First-principles data

DFT-r2SCAN gives the complex formed by a zirconium atom occupying a silicon lattice site and a native oxygen interstitial (Zr_Si–O_i) in alpha-quartz silica (total magnetic moment 0 μB for q = 0 and 1 μB for q = -1) a mass-weighted displacement ΔQ between the charge states (0/-1) of 4.04 amu^½ Å and a largest displacement of an atom between the charge states (0/-1) of 0.46 Å.

HISS gives Fe on Y's site in cubic Y2O3 (space group Ia-3) (on the Y site with 6 O neighbours at a mean 2.28 Å, net spin 4 μB at charge -1 and 3 μB at charge -2, in a metastable form at charge -1) a mass-weighted displacement ΔQ between the charge states (-1/-2) of 4.09 amu^½ Å and a largest displacement of an atom between the charge states (-1/-2) of 0.46 Å.